Simulation summary

compound, symmetry, functional, result
Cu3GaS4, I-42m, HSE06 hybrid DFT, computed electronic band gap 0.00 eV
HfNF, P21/c, r2SCAN meta-GGA, modulus of the nitrogen nuclear quadrupole coupling e²Qq/h 0.256 MHz; highest pure quadrupole resonance frequency of nitrogen 0.247 MHz; electric field gradient (EFG) V_zz at fluorine nuclei 4.82 ×10²¹ V/m²; EFG asymmetry parameter η at the F site 0.99